LDA run on Si₇C (#215) finished: atomic volume = 16.9 Å3/atom